First-principles data

With PBEsol with the coupling to phonons, we obtain for CaMg₄Ga₂ [P4₂/mnm, tetragonal] a Sommerfeld coefficient γ of 15.56 mJ/(mol K²).
With PBEsol with the coupling to phonons, we obtain for 1T-ZrTe2 [P-3m1] a Sommerfeld coefficient γ of 3.80 mJ/(mol K²).
With PBEsol with the coupling to phonons, we obtain for TbPdCu₄ [F4̄3m, cubic] a Sommerfeld coefficient γ of 12.48 mJ/(mol K²).
Calculations on Zr₄AlGe [I422, tetragonal] with PBEsol with the coupling to phonons yield a Sommerfeld coefficient γ of 15.49 mJ/(mol K²).
Calculations on Nd₃Rh₃Si [C2/m, monoclinic] with PBEsol with the coupling to phonons yield a Sommerfeld coefficient γ of 14.18 mJ/(mol K²).
Calculations on PtTe₅ [P2/m, monoclinic] with PBEsol with the coupling to phonons yield a Sommerfeld coefficient γ of 6.56 mJ/(mol K²).
With PBEsol with the coupling to phonons, we obtain for HoCd2 [P6/mmm] a Sommerfeld coefficient γ of 6.55 mJ/(mol K²).
With PBEsol with the coupling to phonons, we obtain for Pr₁₂Ni₆Ge [Im3̄, cubic] a Sommerfeld coefficient γ of 90.36 mJ/(mol K²).
With PBEsol with the coupling to phonons, we obtain for BaPd₂In₃ [Cmcm, orthorhombic] a Sommerfeld coefficient γ of 10.35 mJ/(mol K²).
Calculations on Zr₃AlC₄ [Pm3̄m, cubic] with PBEsol with the coupling to phonons yield a Sommerfeld coefficient γ of 10.29 mJ/(mol K²).
With PBEsol with the coupling to phonons, we obtain for Zr₃GaC₄ [Pm3̄m, cubic] a Sommerfeld coefficient γ of 10.20 mJ/(mol K²).
With PBEsol with the coupling to phonons, we obtain for Hf₃Os [I4̄2m, tetragonal] a Sommerfeld coefficient γ of 25.14 mJ/(mol K²).
Calculations on ZrTi₃N₄ [Cmmm, orthorhombic] with PBEsol with the coupling to phonons yield a Sommerfeld coefficient γ of 12.99 mJ/(mol K²).
With PBEsol with the coupling to phonons, we obtain for SmPtGe [Pnma] a Sommerfeld coefficient γ of 5.64 mJ/(mol K²).
With PBEsol with the coupling to phonons, we obtain for AcPd₂Si₂ [C2/c, monoclinic] a Sommerfeld coefficient γ of 8.58 mJ/(mol K²).
Calculations on Nb₂BN [Cmcm, orthorhombic] with PBEsol with the coupling to phonons yield a Sommerfeld coefficient γ of 4.00 mJ/(mol K²).
Calculations on cubic perovskite BaNbO3 [Pm-3m] with PBEsol with the coupling to phonons yield a Sommerfeld coefficient γ of 3.36 mJ/(mol K²).
With PBEsol with the coupling to phonons, we obtain for LaRhPdGe₂ [P4/nmm, tetragonal] a Sommerfeld coefficient γ of 12.57 mJ/(mol K²).
With PBEsol with the coupling to phonons, we obtain for KAgCd [Imma, orthorhombic] a Sommerfeld coefficient γ of 2.69 mJ/(mol K²).
Calculations on La₄Cu [I4/m, tetragonal] with PBEsol with the coupling to phonons yield a Sommerfeld coefficient γ of 36.99 mJ/(mol K²).
Calculations on InSb₄Te₇ [P3̄m1, trigonal] with PBEsol with the coupling to phonons yield a Sommerfeld coefficient γ of 14.94 mJ/(mol K²).
Calculations on 1T-TiSe₂ with PBEsol with the coupling to phonons yield a Sommerfeld coefficient γ of 3.48 mJ/(mol K²).